Calculated properties

Mo(PF3)3/MoSi2(10-11) (hexagonal phase, Si termination)
functional: rev-vdW-DF2
remark: this method missed its lab check
formation energy w.r.t. Mo(s) + HF(g) + PH3(g) + H2(g): -7.36 eV

gaseous FeCpMe(CO)2
functional: ωB97M-V//PBE0-D3(BJ)
ground-state spin multiplicity (2S+1): 1

cubic Rh3HfB (Pm-3m, No. 221), r2SCAN-optimized geometry
functional: DFT-PBEsol
remark: its Fermi surface is small, so slight doping could change this greatly; it has a gap, or nearly one, in some functional, so may be no metal
resistivity–mean free path product, constant-λ approximation: 537 ×10⁻¹⁶ Ω m²

gaseous Mn(EtCp)2, name: bis(ethylcyclopentadienyl)manganese
functional: PBE0-D3(BJ)//ωB97X-D3(BJ)
remark: not checked against measurements; the double hybrid and the other functionals disagree; a ground state's spin is unsure
EA_ad: 0.44 eV

cubic palladium (Fm-3m, No. 225), C_i migration, CH4 and H2 partial pressures of 1 bar each, dilute-solution approximation, compound formation neglected
functional: RPBE + harmonic transition-state theory on rescaled r2SCAN geometries and vibrations
remark: the same calculation in r2SCAN missed its lab check on diffusivities; run without spin, though r2SCAN would give the crystal moments; beyond the dilute limit, so only a formal value
log₁₀[Φ/(atoms m⁻¹ s⁻¹)] at 800 °C: 15.9

amorphous In-Ga-Zn oxide (In:Ga:Zn = 1:2:1), Zn atom (neighbours O at 1.91, 1.95 and 2.00 Å; H at 1.70 Å; nearest metal Ga at 2.85 Å; 1.7 Å from the defect) at an O vacancy holding one H (charge +1; as H on metal; the missing O was bonded to 1 Ga and 3 Zn; nearest metals Zn at 1.7 Å, Zn at 1.9 Å, Zn at 2.1 Å, Ga at 2.7 Å and In at 3.5 Å)
functional: LAK on r2SCAN geometries
remark: such values missed their lab check; a learned potential made the glass
electric quadrupole interaction constant C_Q(⁶⁷Zn): 19.4 MHz
EFG tensor asymmetry: 0.84

sinoite (disilicon dinitride oxide), defect pair of a C dopant on a N site and a N vacancy defect, charge -1, spin 1/2, about C1 symmetry, nucleus: N with 3 Si at 1.69 to 1.74 Å, 1.72 Å from the atom with the most spin
functional: r2SCAN on HSE06 geometries
remark: in a test radical the isotropic part was over 25% off the all-electron value
¹⁴N isotropic hyperfine coupling constant: 17.1 MHz
¹⁴N anisotropic hyperfine constant b (A∥ = a + 2b): 1.68 MHz

the aqueous equilibrium [Fe(C6H5N3)(H2O)5]²⁺ ⇌ [Fe(C6H4N3)(H2O)5]⁺ + H⁺, ligand, in any protonation state: benzotriazole
functional: ωB97M-V/SMD//B3LYP-D4 with no outer waters and a literature proton hydration energy
remark: this method missed its lab check; the method's mean absolute error on like measurements is 4.1 log units
pKa (25 °C): 5.1
ΔG°_rxn(25 °C): 29.2 kJ mol⁻¹

GaAs (F-43m), recoiling As atom, bonded to 4 Ga, 144-atom cell at 0 K, kicked about 3° off [111], 68° from pointing at a bonded neighbour, on a line that passes 2.1 Å from the Ga atom 4.2 Å ahead, one trajectory after a recoil of 11.9 eV
functional: PBEsol on r2SCAN geometries
remark: not checked against measurements
stored energy E_stored of the displacement damage after structural relaxation: 5.75 eV

monoclinic zirconia (P21/c, No. 14), interstitial Mo
functional: DD-RSH-CAM
dNN(Mo–O) at q = 0: 2.11 angstrom

bare RuAl(110), surface Ru atom (bonded to 6 Al and 4 Ru, and to Al of the adsorbate; level with the adsorbate-free surface's top heavy atom) beside intact adsorbed AlMe2(OiPr), coverage 1.00 per nm²
functional: RPBE ΔSCF on r2SCAN+rVV10 geometries
remark: its lab check passed, but had no case like this; at best metastable, as a reacted form is lower
ΔEB(Ru 3d5/2) relative to the substrate line: -0.15 eV

gaseous Cu(acac)(N2), name: (acetylacetonato)(dinitrogen)copper
functional: binary-encounter-Bethe (BEB) theory on Hartree-Fock orbitals with an ωB97M-V threshold
remark: not checked against measurements; Hartree-Fock's electronic state may differ from DFT's
10 eV total electron ionisation (EI) cross-section: 0.360 Å²
12 eV total electron ionisation (EI) cross-section: 0.840 Å²
15 eV total electron ionisation (EI) cross-section: 1.89 Å²
20 eV total electron ionisation (EI) cross-section: 4.94 Å²
30 eV total electron ionisation (EI) cross-section: 10.5 Å²
50 eV total electron ionisation (EI) cross-section: 16.2 Å²

F-terminated α-Al2O3(0001) (15.3 F/nm²), reaction AlBr2* + F* → Al vacancy + AlFBr2(g) at a top Al atom (originally bonded to 3 O and 3 F), surface unit cell of 1.37 nm²
functional: ωB97M-V//r2SCAN+rVV10
remark: not checked against measurements; a state may be metastable
desorption energy of the etching product: 2.10 eV

bare TiN(100) surface, reaction C4H9S* → C4H9* + S* at a full inhibitor layer of butanethiol (bound by BuSH → C4H9S* + ½ H2; 5.6 per nm²), 1.78 nm² surface unit cell
functional: r2SCAN+rVV10
remark: this method missed its lab check on layers' densities and losses; the products may lie far above their lowest places
reaction energy before product desorption: 2.11 eV

2H-MoS2 (P63/mmc), F on S's site next to interstitial H, 2H polytype, at the measured lattice, charge 0, Cs symmetry, local vibrational mode: the 2nd highest of 3
functional: DFT (r2SCAN)
kinetic energy distribution (KED) fraction for the H atom in the defect: 0.94
kinetic energy distribution (KED) fraction for the F atom in the defect: 0.04
polar angle θ of the displacement relative to c (defect H): 48 deg

amorphous HfO2 film on amorphous SiO2, O atom (bonded to 2 Si at 1.63 to 1.64 Å with an angle of 132°; 6.9 Å from the defect's centre; 6.0 Å into the amorphous SiO2 from the interface) at interstitial H (charge -1; 3.0 Å into the amorphous SiO2 from the interface) in a stack
functional: hybrid DFT (HSE06)
remark: one small model of the interface; includes a wider rearrangement of the stack
ground-state IAO charge of O: -0.93 e

isolated neutral Ni–Y atom pair, lowest state found, E_int/Vnn, with Vnn the nuclear repulsion energy
functional: scalar-relativistic r2SCAN
remark: not checked against measurements
screening function φ(2 Å): -0.000348

CN adsorbate layer on the mixed Mo–N termination of β-Mo2N(001), 1.08 nm² surface supercell
functional: optB88-vdW//rev-vdW-DF2
remark: not checked against measurements; the surface itself rearranges; at best metastable in rev-vdW-DF2; a forced packing, past saturation
adlayer formation energy per adsorbate at 14.8 nm⁻², from CH4(g), NH3(g) and H2(g): 3.03 eV

gaseous hafnium tetraiodide (HfI4), I atom (bonded to Hf; one of 4 alike), isolated molecule
functional: RPBE ΔSCF on r2SCAN+rVV10 geometries
remark: its lab check passed, but lacked some of these elements
I 3d5/2 BE (vs. E_vac, one-point calibration to experiment): 626.22 eV
I 3d5/2 BE shift (reference: I attached to H in HI vapor): -1.34 eV

Sc(CH3C(CH2)CH3)Cp2 adsorbed on Al/Sc-terminated Al3Sc(111)
functional: rev-vdW-DF2
remark: some starts fell apart, so it may be short-lived
minimum adsorbate–surface Sc–Al distance: 3.42 angstrom
minimum adsorbate–surface C–Sc distance: 2.80 angstrom
d_max(Sc-C) within the adsorbate: 2.59 angstrom
maximum C-C bond length within the adsorbate: 1.49 angstrom

gas-phase dissociative electron attachment e⁻ + SbH(NHMe)2 → SbH(NHMe) + NHMe⁻
functional: r2SCAN-D4//ωB97X-D3(BJ)
remark: not checked against measurements
thermodynamic energy threshold E_thr at 0 K: 1.94 eV

tetragonal GeSi3 (P-4m2, No. 115), Cu dopant on a Ge site, ordered alloy, under the most favorable growth conditions for the defect, Δμ_Cu = -0.1 eV and Δμ_Ge = 0 eV relative to the elemental phases
functional: r2SCAN with HSE06 band edges
remark: not checked against measurements
formation energy E_f of the defect with charge 0 for a Fermi level at the top of the valence band: 2.39 eV
formation energy E_f of the defect with charge -1 for a Fermi level at the top of the valence band: 2.86 eV
formation energy E_f of the defect with charge -2 for a Fermi level at the top of the valence band: 3.76 eV
midgap formation energy: 2.39 eV

amorphous Si3N4, surface groups: 4.3 NH2/nm² + 4.3 NH/nm², Mo(CO)6 adsorbed on a full inhibitor layer of 1,2,4-triazole (bound by triazole + NH2* → C2H2N3* + NH3; 3.4 per nm²), 1.16 nm² surface unit cell
functional: r2SCAN+rVV10
remark: one patch of a glass that a learned potential made; the slab has a lower form
shortest O–Si distance between the molecule and the surface (O in the molecule, Si in the surface): 3.15 angstrom
height of the precursor Mo atom above the topmost heavy atom of the undisturbed layer: 1.5 angstrom
q_Bader of the adsorbed molecule: -0.03 e

BPSG oxide with atomic ratios B/Si = 3/14 and P/Si = 2/14 (simulation cell Si28B6P4O75), reaction P-O + NH3 → P-NH2 + H-O of one molecule with one P-O bond, scissile bond 1.56 Å, one site picked for a low-lying TS, P reaction center bound to 4 O, departing O bound to 1 B and 1 P at 110° from the scissile bond
functional: r2SCAN on r2SCAN+rVV10 geometries
remark: barely checked against measurements; the glass is a bond-switching model; other bonds change too; probably about 0.2 eV too low, to judge by coupled cluster on molecules; the highest of 2 saddles; includes a lasting rearrangement of the glass
TS energy (relative to the isolated molecule and bare glass): 1.20 eV

anatase TiO2 (I41/amd), Ag on Ti's site
functional: DD-RSH-CAM
highest stable charge state: 3 e
minimum stable charge state: -3 e

a-HfO2 with a surface OH coverage of 6.7 per nm², methoxo(methyl)bis(methylcyclopentadienyl)hafnium adsorbed on a full inhibitor layer of aniline (bound by aniline + OH* → C6H6N* + H2O; 4.2 per nm²), 1.19 nm² surface unit cell
functional: r2SCAN+rVV10
remark: not checked against measurements; one patch of a glass that a learned potential made
adsorption energy for molecular (undissociated) adsorption, negative if favorable: -0.81 eV

substitutional nitrogen impurity (N_O) in amorphous In-Ga-Zn-O of composition In:Ga:Zn = 2:1:1, Fermi energy set to the CBM, with respect to ½N2 and ½O2
functional: DD-PBE0
remark: a learned potential made the glass; not checked against measurements, and a related check on crystals missed; a single hole may be bound too weakly
formation energy spread (1σ) over sites at charge 0: 0.23 eV

amorphous InGaZnO4 cooled from the melt at 3 K/ps, O atom (neighbours Ga at 1.79 Å (which has 3 O), Ga at 1.88 Å (5 O), In at 2.26 Å (6 O); 3.21 Å from the defect) at an O vacancy (charge +1; the missing O was bonded to 2 Ga and 2 Zn; nearest metals Ga at 1.8 Å, Zn at 2.0 Å, Zn at 2.3 Å, Ga at 2.4 Å and Ga at 3.6 Å)
functional: DFT (r2SCAN)
remark: a learned potential made the glass; this form is never the stable one in HSE06
s-orbital spin population in the atom's PAW sphere: 0.006 electrons
on-site p spin magnetisation within the PAW radius: 0.048 electrons

amorphous InGaZnO_x (In/Ga/Zn molar ratio 4/2/3), Ga atom (with a share of the trapped electrons; neighbours O at 1.91, 1.95, 1.95 and 2.03 Å; nearest metal Ga at 2.77 Å; 1.9 Å from the defect) at an O vacancy (charge 0; the missing O was bonded to 2 In and 2 Ga; nearest metals Ga at 1.5 Å, Ga at 1.9 Å, In at 2.4 Å, In at 2.5 Å and Zn at 3.5 Å)
functional: DFT (r2SCAN)
remark: a learned potential made the glass; it may ionize in a larger cell
increase in s-electron count within the atomic sphere relative to the same atom without the defect: 0.06

Hf(MeCp)2Me(OMe) adsorbed on Ru(0001), with a full layer of H in fcc hollows, adsorbed as the whole molecule, 0.63 per square nanometre
functional: r2SCAN+rVV10
Bader net charge on the adsorbed molecule or its fragments: 0.01 e
adsorption-induced work function change: -0.47 eV

single interstitial Al atom in a-TaC, relaxed from the largest voids, site-averaged
functional: PBEsol on r2SCAN geometries
remark: the same calculation in r2SCAN missed its lab check; a learned potential made the glass; the glass settled further at some sites; other atoms move most in some hops; single hops understate the barrier to diffusion
lowest single-hop migration barrier: 1.79 eV
solution energy at the transition state of the lowest-barrier hop (bulk Al reference): 1.05 eV

CH3 on the Sc/Si-terminated ScSi(010) surface (c < a < b setting)
functional: detailed balance with unit sticking on r2SCAN+rVV10//rev-vdW-DF2
remark: the same calculation in rev-vdW-DF2 missed its lab check on binding energies; the program warned about an electronic state
lg(k_des/s⁻¹) at T = 200 °C: -6.9
lg(k_des/s⁻¹) at T = 300 °C: -3.0
lg(k_des/s⁻¹) at T = 400 °C: -0.3